Formula & Symmetry & Theory & Remark & ΔE$_f$ [eV atom⁻¹] \\
\hline
InS$_3$Sb$_3$Te$_3$ & Pm & r²SCAN & doubtful: it includes the strain energy of another functional's geometry & -0.25 \\
Y3Pd3CdPb2 & Amm2 & PET-OMat-S (machine-learned potential) & - & -0.72 \\
Ca2Ni3CuSnSi & P3m1 & AM05 & - & -0.36 \\
MnPdS$_2$ & R-3m & r²SCAN & doubtful: it relaxed to a cell whose proportions differ from the given one's by over 8% & -0.59 \\
Co$_6$Fe$_2$La$_3$Ni & R-3m & r²SCAN & - & 0.00 \\
HgMg2S2Se & R3m & RPA@r2SCAN & - & -1.21 \\
NbS$_4$Sn & P2/m & DFT-LDA & doubtful: it includes the strain energy of another functional's geometry & -0.77 \\
Ag8Bi2Sb & C2/m & MS0 & doubtful: it includes the strain energy of another functional's geometry & 0.11 \\